Calculated properties

Formula; System; Theory; Remark; Theoretical first moment of the majority-spin Sn p-derived in-gap band, measured from the VBM [eV]; Theoretical lower edge of the majority-spin Sn p in-gap level relative to the valence band maximum [eV]; Theoretical majority-spin Sn p gap-level top, E − E_VBM [eV]; Majority-spin Sn p gap-state occupancy [%]; Sn projection of the majority-spin Sn p-like in-gap band [%]
Sn-doped GaN (P63mc, 6.25% of N sites substituted, 2.7×10²¹ cm⁻³); neutral dopants arranged periodically, fixed undoped r2SCAN cell, without spin-orbit interaction; r²SCAN; not checked against measurements; 1.14; 0.55; 1.59; 100; 35